First-principles data

* Li₂Bi₂SiTe₅ (space group P1): r2SCAN+D4 volumetric mass density 6.22 g cm⁻³, formation energy ΔEcp relative to the most competing phases 121 meV atom⁻¹
* IrAsSe (space group Pmn2₁): r2SCAN+rVV10 magnetization M 0.00 μB per atom
* YBrCl4 (space group P21), no spin: r2SCAN+rVV10 heat of formation -1.83 eV/atom
* RaGaSiH (space group P6₃mc): DFT-HSE06 calculated band gap 0.77 eV